When the reaction in which aqueous acid, as H3O⁺, hydrolyzes the Nb–N bond of a NbO(OH)2-NHNbO(OH)2 cluster mimicking an oxidized niobium nitride surface (3 extra explicit H2O, [etchant] = 1 M, hydrolysis pathway) is calculated with ωB97M-V/SMD//B3LYP-D4 (remark: this method missed its lab check; no saddle was found, so a constrained structure stands in for it; includes the metal's uptake of water; the metal may hold too few waters; forms with a further bridge, which can be much lower, were left out), the transition-state electronic energy for Nb–N bond cleavage relative to separated reactants is -110.8 kJ mol⁻¹.
When the aqueous Si(SiH$_{3}$)$_{2}$(OH)-SiH$_{3}$ + H2O reaction assisted by H$_{3}$PO$_{4}$ (Si–Si cleavage in a cluster model of silicon) (3 further explicit waters, etchant at 1 mol/L, direct path with no adduct) is calculated with ωB97M-V/SMD//B3LYP-D4 (remark: this method missed its lab check), the electronic energy of the transition state relative to the separated reactants (Si-O forms, Si-Si breaks and 3 H transfers) is 66.3 kJ/mol and the electronic energy of the product complex relative to the isolated reactants is -114.0 kJ mol⁻¹.
We ran ωB97M-V/SMD//B3LYP-D4 on the aqueous cleavage of the Si-O bond of Si(CH3)3-OSi(CH3)3 by acid hydrolysis with H3O⁺ (3 further explicit waters, etchant at 1 mol/L, direct path with no adduct) (remark: this method missed its lab check; a structure keeps a stray imaginary mode; probably too high, as the hydronium must stay beside the bond) and found that its electronic energy of the transition state relative to the separated reactants (Si-O forms and Si-O breaks) is 27.8 kJ/mol.
We ran ωB97M-V/SMD//B3LYP-D4 on aqueous-phase scission of the germanium–silicon bond in Ge(SiH$_{3}$)$_{2}$(OH)-SiH$_{3}$ (a molecular model for SiGe) by the HF$_{2}$⁻ ion (3 further explicit waters, etchant at 1 mol/L, direct path with no adduct) (remark: this method missed its lab check; a structure keeps a stray imaginary mode) and found that its electronic energy of the transition state relative to the separated reactants (Ge-F forms, Ge-Si breaks and 2 H transfers) is 88.5 kJ/mol.
We ran ωB97M-V/SMD//B3LYP-D4 on aqueous-phase Si–Cl bond breaking by F⁻ attack on a Si(SiH$_{3}$)$_{3}$–Cl cluster representing silicon after halogen etching (no further explicit waters, etchant at 1 mol/L, direct path with no adduct) (remark: this method missed its lab check; no saddle was found, so a constrained structure stands in for it; with so few waters the separated reactants lie too high, so the etchant seems too reactive) and found that its electronic energy of the transition state relative to the separated reactants (Si-F forms and Si-Cl breaks) is -8.5 kJ/mol.
When the aqueous cleavage of the Sn-O bond of Sn(CH3)(OH)2-OSn(OH)2CH3 (a cluster model of a tin-oxo resist) by OH⁻ (3 further explicit waters, etchant at 1 mol/L, hydrolysis) is calculated with ωB97M-V/SMD//B3LYP-D4 (remark: this method missed its lab check; no saddle was found, so a constrained structure stands in for it; includes the metal's uptake of water; the metal may hold too few waters; forms with a further bridge, which can be much lower, were left out), the transition-state electronic energy for Sn–O bond cleavage relative to separated reactants is -105.3 kJ mol⁻¹.
We ran ωB97M-V/SMD//B3LYP-D4 on the aqueous oxidation of the Si-H bond of Si(SiH3)3-H (a cluster model of silicon) by H2O2 with HCl (3 further explicit waters, etchant at 1 mol/L, its parts already together, one-step oxidation) (remark: this method missed its lab check; probably too high, as this functional overestimates saddles with a long O-O bond) and found that its electronic energy of the transition state relative to the separated reactants (Si-O forms, H-O forms, Si-H breaks, O-O breaks and H transfer) is 94.6 kJ/mol.
When the aqueous oxidation of the Ge-H bond of GeH2(GeH3)-H (a cluster model of germanium) by HO2⁻ (3 further explicit waters, etchant at 1 mol/L, one-step oxidation) is calculated with ωB97M-V/SMD//B3LYP-D4 (remark: this method missed its lab check; probably too high, as this functional overestimates saddles with a long O-O bond), the electronic energy of the transition state relative to the separated reactants (Ge-O forms, H-O forms, Ge-H breaks and O-O breaks) is 97.7 kJ/mol.
When the aqueous cleavage of the Sn-O bond of Sn(CH3)(OH)2-OSn(OH)2CH3 (a cluster model of a tin-oxo resist) by water (helped by NH3) (3 further explicit waters, etchant at 1 mol/L, hydrolysis) is calculated with ωB97M-V/SMD//B3LYP-D4 (remark: this method missed its lab check; no saddle was found, so a constrained structure stands in for it; includes the metal's uptake of water; the metal may hold too few waters; forms with a further bridge, which can be much lower, were left out), the transition-state electronic energy for Sn–O bond cleavage relative to separated reactants is -72.8 kJ mol⁻¹.
When the reaction in which aqueous H$_{2}$O$_{2}$ oxidizes the germanium–germanium bond of the GeH(GeH$_{3}$)(SiH$_{3}$)-GeH$_{3}$ cluster model for SiGe (3 further explicit waters, etchant at 1 mol/L, one-step oxidation) is calculated with ωB97M-V/SMD//B3LYP-D4 (remark: this method missed its lab check; probably too high, as this functional overestimates saddles with a long O-O bond), the electronic energy of the transition state relative to the separated reactants (2 Ge-O bonds form, Ge-Ge breaks, O-O breaks and H transfer) is 131.3 kJ/mol.
When the oxidative attack of peracetic acid on the Ge–Sn bond of GeH$_{2}$(OH)–SnH$_{3}$ (a cluster mimicking GeSn) in aqueous medium (3 further explicit waters, etchant at 1 mol/L, one-step oxidation) is calculated with ωB97M-V/SMD//B3LYP-D4 (remark: this method missed its lab check; probably too high, as this functional overestimates saddles with a long O-O bond), the electronic energy of the transition state relative to the separated reactants (Ge-O forms, Sn-O forms, Ge-Sn breaks and O-O breaks) is 71.4 kJ/mol.